Simulation summary

DFT (PBEsol) predicts that Cu2ZnZrS4 (space group I-42m, no. 121) (-0.75% [001] uniaxial strain) has a mean lateral strain ε_lat of 0.298 %.

DFT (PBEsol) gives PtCoO2 (space group R-3m) (+2% uniaxial strain along [0001]) a mean lateral strain ε_lat of -0.573 %.

DFT (PBE) gives PbCdSSe (space group P63mc, no. 186) (-1.5% [0001] uniaxial strain) a mean lateral strain ε_lat of 0.332 %.

DFT (PBEsol) gives ordered Mg0.5Zn0.5O (space group P3m1, no. 156) (-1.5% [11-20] uniaxial strain) a mean lateral strain ε_lat of 0.552 %.

DFT (PBE) gives MgCr4S8 (space group R3m, no. 160) (+1.5% [11-20] uniaxial strain) a mean lateral strain ε_lat of -0.465 %.

DFT (LDA) predicts that ordered Sn0.25Si0.75 (space group P3m1, no. 156) (-1.6% [11-20] uniaxial strain) has a mean lateral strain ε_lat of 0.349 %.

rVV10 gives h-BN (space group P63/mmc) (-1.6% uniaxial strain along [1-100]) a mean lateral strain ε_lat of 0.122 %.

DFT (r2SCAN) predicts that ordered Co2Hf0.5Zr0.5Si2 (space group P4/mmm, no. 123) (+1.2% [110] uniaxial strain) has a mean lateral strain ε_lat of -0.267 %.

DFT (PBEsol) gives NbRu (space group P4/mmm) (+2.4% uniaxial strain along [110]) a mean lateral strain ε_lat of -0.902 %.

PBE+D3(BJ) gives HfTe2 (space group P-3m1, no. 164) (-1.2% [0001] uniaxial strain) a mean lateral strain ε_lat of 0.178 %.

DFT (PBE) predicts that NiAs-type MnSe (-0.5% [1-100] uniaxial strain) has a mean lateral strain ε_lat of 0.131 %.

DFT (PBEsol) predicts that Li2CuN (space group P3m1, no. 156) (+3% [11-20] uniaxial strain) has a mean lateral strain ε_lat of -0.591 %.

DFT (PBEsol) predicts that Hf3Mo2CrN6 (space group P3m1, no. 156) (-1% [11-20] uniaxial strain) (remark: not the ground state) has a mean lateral strain ε_lat of 0.209 %.

DFT (LDA) gives LiZnSb (space group P63mc, no. 186) (-2.4% [010] uniaxial strain) a mean lateral strain ε_lat of 0.684 %.

DFT (r2SCAN) predicts that YFe3 (space group R-3m, no. 166) (+1.5% [0001] uniaxial strain) has a mean lateral strain ε_lat of -0.374 %.

DFT (PBEsol) gives Sr2RuSnO6 (space group I4/m, no. 87) (+1% [001] uniaxial strain) a mean lateral strain ε_lat of -0.312 %.

PBE+D3(BJ) predicts that SnReS2Se2 (space group P3m1, no. 156) (-3% [11-20] uniaxial strain) has a mean lateral strain ε_lat of 1.212 %.

DFT (PBEsol) predicts that Cs3Bi2Br9 (space group P-3m1) (+3% uniaxial strain along [1-100]) has a mean lateral strain ε_lat of -0.790 %.

DFT (PBE) predicts that ScFeGe (space group P-62m, no. 189) (-0.8% [0001] uniaxial strain) has a mean lateral strain ε_lat of 0.243 %.

DFT (PBEsol) predicts that GaAlO3 (space group R3c) (-0.5% uniaxial strain along [1-100]) has a mean lateral strain ε_lat of 0.140 %.

DFT (PBE) gives Li2SnF6 (space group P-31m, no. 162) (+0.5% [11-20] uniaxial strain) a mean lateral strain ε_lat of -0.120 %.

DFT (r2SCAN) gives Cd3Be3S5Se (space group P3m1) (+1% uniaxial strain along [0001]) a mean lateral strain ε_lat of -0.302 %.

DFT (PBEsol) predicts that TiNbN2 (space group P4/mmm, no. 123) (+1.6% [001] uniaxial strain) has a mean lateral strain ε_lat of -0.268 %.

DFT (PBE) gives 2H-SiC (space group P63mc, no. 186) (+0.5% [0001] uniaxial strain) a mean lateral strain ε_lat of -0.040 %.